DFT results

Ga3AlP4 (P-43m), Nb_Al, ordered alloy by DFT-r2SCAN (remark: this charge state isn't settled) -> minimum Nb–P interatomic distance in charge state -1 2.43 Å, distance of the Nb atom from the lattice site, charge -1 0.00 Å